Computed values

According to r²SCAN, Zr2TiNi4As4 in Pm has a compression modulus of 146 GPa.